Compound & Space group & System & Functional & Remark & Result \\
\hline
AlN & P6$_3$mc & ordered substitutional alloy with B occupying 1/8 of the Al sites, wurtzite, charge-neutral Al$_7$BN$_8$ supercell, space group P3m1, uniaxial tension along [0001], other stress components relaxed & DFT (PBEsol) & not checked against measurements; the structure may change to another form before the highest stress; earlier instabilities weren't tested; the guest probably rearranges at a first, lower peak & ideal tensile strength (a later, higher peak of the true stress) 33.2 GPa \\
VAl$_3$ & I4/mmm & D0₂₂, ideal tension in [110], relaxed transverse and shear stresses & DFT (PBEsol) & the same calculation in r2SCAN missed its lab check & ideal tensile strength (ITS, first local maximum in true stress) 24.1 GPa \\
perfect face-centred cubic Cu & - & uniaxially strained normal to (335) at 0 K, clamped laterally, no shear deformation, smallest cell, slip suppressed by construction & DFT (r2SCAN) & not checked against measurements & highest normal stress reached in ideal tensile deformation 23.5 GPa \\
SnS$_2$ & P-3m1 & 1T, tension along [10-10], other stresses relaxed & HSE06 on r²SCAN+rVV10 geometries & the same calculation in r2SCAN+rVV10 missed its lab check; in r2SCAN+rVV10 an instability sets in before the peak & ideal strength in tension, estimated at the strain where the r2SCAN+rVV10 stress peaks 10.4 GPa \\
ZrN & Fm-3m & under uniaxial tension along [211], all other stress components relaxed & DFT (PBEsol) & the same calculation in r2SCAN missed its lab check & ideal tensile strength (ITS, first local maximum in true stress) 37.0 GPa \\
W$_5$Si$_3$ & I4/mcm & W$_5$Si$_3$-type, uniaxial tension along [100], other stress components relaxed & DFT (PBEsol) & the same calculation in r2SCAN missed its lab check & ideal tensile strength (ITS, first local maximum in true stress) 25.2 GPa \\
TiAl3 & I4/mmm & D022 structure, in tension along [110], other stresses relaxed & RPBE & the same calculation in r2SCAN missed its lab check & ideal tensile strength (ITS, first local maximum in true stress) 18.2 GPa \\
TiN & Fm-3m & ordered alloy with Si on 1 of 8 Ti sites, neutral Ti7SiN8 cell of symmetry Fm-3m, in tension along [100], other stresses relaxed & DFT (r2SCAN) & not checked against measurements; earlier instabilities weren't tested; the pure host has one before its peak; the crystal gives way abruptly & ideal tensile strength (ITS, first local maximum in true stress) 33.6 GPa; engineering tensile strain at peak stress 13.8 % \\